Calculated properties

With ωB97M-V//r²SCAN+rVV10, we obtain for α-cristobalite SiO₂(101) (4.9 single silanols per nm²) with adsorbed SiCl₂ (intact molecule, surface coverage 0.61 nm^-2) (remark: the same calculation in r2SCAN+rVV10 missed its lab check; at best metastable, as a reacted form is lower in r2SCAN+rVV10) an adsorption energy (negative if bound) of -0.83 eV.